K on Al's site in wurtzite AlN (space group P63mc) (charge -1, spin 1/2, about Cs symmetry, nucleus: N with 4 Al at 1.86 to 1.90 Å, 2.73 Å from the atom with the most spin, mean of 2 alike) was studied in DD-PBE0 on HSE06 geometries, where its a_iso(¹⁴N) equals 4.62 MHz, its dipolar hyperfine coupling T of ¹⁴N (A∥ = A_iso + 2T) equals 2.66 MHz, its ¹⁴N nuclear quadrupole coupling constant equals -0.23 MHz and its atomic spin population (Voronoi partitioning) equals 0.045 electrons.